At the r²SCAN level, Pd₄Zn₈In (Pmm2) shows a plasma energy ħω_p of 5.93 eV, an RMS Fermi velocity of 7.75 ×10⁵ m/s, a ρλ of 12.7 ×10⁻¹⁶ Ω m², a minimum plasma frequency of 4.67 eV, a highest plasma frequency ωp in any direction of 7.36 eV and a ρλ product along the best axis of 8.63 ×10⁻¹⁶ Ω m².
According to r²SCAN, Zr₅NiAs₃ (P6₃/mcm) has a plasma energy ħω_p of 3.34 eV, an RMS Fermi velocity of 3.38 ×10⁵ m/s, a ρλ of 16.4 ×10⁻¹⁶ Ω m², a minimum plasma frequency of 2.18 eV, a highest plasma frequency ωp in any direction of 4.90 eV and a ρλ product along the best axis of 7.97 ×10⁻¹⁶ Ω m².
At the r²SCAN level, Mg₄AuBi (Pmc2₁) shows a plasma energy ħω_p of 3.72 eV, an RMS Fermi velocity of 7.40 ×10⁵ m/s, a ρλ of 28.1 ×10⁻¹⁶ Ω m², a minimum plasma frequency of 2.72 eV, a highest plasma frequency ωp in any direction of 4.19 eV and a ρλ product along the best axis of 23.3 ×10⁻¹⁶ Ω m².
At the r²SCAN level, Y₃Pt₂AgIn₃ (P6̄2m) shows a plasma energy ħω_p of 3.87 eV, an RMS Fermi velocity of 5.48 ×10⁵ m/s, a ρλ of 19.7 ×10⁻¹⁶ Ω m², a minimum plasma frequency of 2.88 eV, a highest plasma frequency ωp in any direction of 5.32 eV and a ρλ product along the best axis of 11.3 ×10⁻¹⁶ Ω m².
At the r²SCAN level, LuZrSb (I4/mmm) shows a plasma energy ħω_p of 3.43 eV, an RMS Fermi velocity of 3.47 ×10⁵ m/s, a ρλ of 15.8 ×10⁻¹⁶ Ω m², a minimum plasma frequency of 2.90 eV, a highest plasma frequency ωp in any direction of 3.67 eV and a ρλ product along the best axis of 13.8 ×10⁻¹⁶ Ω m².
According to r²SCAN, VCo₂Zn (Fm3̄m) has a plasma energy ħω_p of 3.47 eV, an RMS Fermi velocity of 3.90 ×10⁵ m/s and a ρλ of 16.8 ×10⁻¹⁶ Ω m².
According to r²SCAN, Ba2Ag6Zn3 (P-62m) has a plasma energy ħω_p of 3.98 eV, an RMS Fermi velocity of 6.07 ×10⁵ m/s, a ρλ of 20.4 ×10⁻¹⁶ Ω m², a minimum plasma frequency of 3.96 eV, a highest plasma frequency ωp in any direction of 4.02 eV and a ρλ product along the best axis of 20.0 ×10⁻¹⁶ Ω m².
According to r²SCAN, LaRu2C2 (Fddd) has a plasma energy ħω_p of 3.42 eV, an RMS Fermi velocity of 3.56 ×10⁵ m/s, a ρλ of 16.7 ×10⁻¹⁶ Ω m², a minimum plasma frequency of 2.62 eV, a highest plasma frequency ωp in any direction of 4.15 eV and a ρλ product along the best axis of 11.8 ×10⁻¹⁶ Ω m².
According to r²SCAN, SrPd3Ga5 (Cmcm) has a plasma energy ħω_p of 4.34 eV, an RMS Fermi velocity of 6.36 ×10⁵ m/s, a ρλ of 17.9 ×10⁻¹⁶ Ω m², a minimum plasma frequency of 2.69 eV, a highest plasma frequency ωp in any direction of 5.35 eV and a ρλ product along the best axis of 12.7 ×10⁻¹⁶ Ω m².
At the r²SCAN level, Y2Al3Sn (Pmm2) shows a plasma energy ħω_p of 3.76 eV, an RMS Fermi velocity of 5.59 ×10⁵ m/s, a ρλ of 21.1 ×10⁻¹⁶ Ω m², a minimum plasma frequency of 3.10 eV, a highest plasma frequency ωp in any direction of 4.22 eV and a ρλ product along the best axis of 17.2 ×10⁻¹⁶ Ω m².
At the r²SCAN level, MnNiPdAl (F-43m) shows a plasma energy ħω_p of 6.99 eV, an RMS Fermi velocity of 6.80 ×10⁵ m/s, a ρλ of 7.72 ×10⁻¹⁶ Ω m² and a spin polarisation of the current of 47 %.
At the r²SCAN level, LuPb₂ (I4/mmm) shows a plasma energy ħω_p of 6.95 eV, an RMS Fermi velocity of 7.78 ×10⁵ m/s, a ρλ of 8.27 ×10⁻¹⁶ Ω m², a minimum plasma frequency of 6.25 eV, a highest plasma frequency ωp in any direction of 7.27 eV and a ρλ product along the best axis of 7.64 ×10⁻¹⁶ Ω m².